Simulation summary

compound & space group & functional & result \\
\hline
In$_{2}$Ga$_{2}$N$_{3}$As & Pmm2 & HSE & lowest q = 0 optical phonon frequency ν$_{opt}$ (minus sign if imaginary) 60.91 cm⁻¹ \\
Ni$_{8}$AgAu & P2/m & r²SCAN & electronic density of states near the Fermi level (within about 0.2 eV) 1.068 states/eV per atom; DOS spin polarization near E$_{F}$ -71.01 %; largest local magnetic moment (spin contribution) 0.825 μ_B \\